Crystal	Case	Functional	Remark	Ionization rate constant K_iz for Maxwellian electrons at T_e = 2 eV [m³/s]	Ionization rate constant K_iz for Maxwellian electrons at T_e = 3 eV [m³/s]	Ionization rate constant K_iz for Maxwellian electrons at T_e = 5 eV [m³/s]	Ionization rate constant K_iz for Maxwellian electrons at T_e = 10 eV [m³/s]
gaseous TeO(OH)2	name: dihydroxooxotellurium	binary-encounter-Bethe (BEB) theory on G0W0 levels//ωB97X-D3(BJ)	not checked against measurements	1.6e-16	1.5e-15	1.1e-14	6.1e-14
gaseous IF3	name: iodine trifluoride	binary-encounter-Bethe (BEB) theory on G0W0 levels//ωB97X-D3(BJ)	not checked against measurements	6.1e-17	6.8e-16	5.9e-15	3.9e-14
gaseous SeH(NH2)	name: amidohydridoselenium	binary-encounter-Bethe (BEB) theory on G0W0 levels//ωB97X-D3(BJ)	not checked against measurements	3.6e-16	2.5e-15	1.4e-14	6.2e-14
gaseous InCl3(NH3)	name: amminetrichloroindium	binary-encounter-Bethe (BEB) theory on G0W0 levels//ωB97X-D3(BJ)	not checked against measurements	3.7e-16	3.5e-15	2.4e-14	1.2e-13